Within DFT-r2SCAN, Ba3PtAu (C2/m, #12) is found to have a states at the Fermi level of 0.62 per eV per atom.
Cr4GaC2As (P-6m2) was studied in DFT-r2SCAN, where its permittivity at 633 nm (ε1) equals 6.4 and its permittivity at 633 nm (ε2) equals 26.
Within DFT-r2SCAN, AmMoN3 (C2/c, #15) is found to have a magnetic moment of 1.20 μB per atom.
Tl3TeBr7 (Cm, #8) was studied in r2SCAN+rVV10, where its field gradient Vzz (Te) equals -1.15 ×10²¹ V/m² and its field gradient's asymmetry (Te) equals 0.13.
Cs2RbCrH6 (Fm-3m, #225) was studied in DFT-r2SCAN, where its highest NQR line (H) equals 0.036 MHz.
Within DFT-r2SCAN, YSc3Al4 (Pmma, #51) is found to have a mean interband ε2 from 800 to 2500 nm of 31.
Within r2SCAN+U shifted to the HSE06 gap, Rb2UI4Cl2 (C2/m, #12) is found to have a calculated onset above band gap of 0.27 eV, an onset of direct absorption at 10 per μm of 4.27 eV, a direct absorption at 589 nm of 0.00 per μm and an efficiency of an ideal solar cell 0.5 μm thick by direct absorption of 6.6 %.
Within DFT-r2SCAN, Ti4CuC2 (Cmcm) is found to have a colour CIELAB (L*) of 71, a colour CIELAB (a*) of 1, a colour CIELAB (b*) of -1 and a colour CIELAB (C*) of 2.